Simulation summary

## 4H-SiC in P63mc, vacancy of Si next to interstitial H, 4H polytype, charge 0, spin 3/2, on the hexagonal site of Si, about C3v symmetry
r²SCAN on HSE06 geometries results
remark: a state with opposed spins is lower; not HSE06's ground state
net spin on all the C atoms: 2.79 electrons
net spin on all the H atoms: 0.09 electrons
net spin on all the Si atoms: 0.12 electrons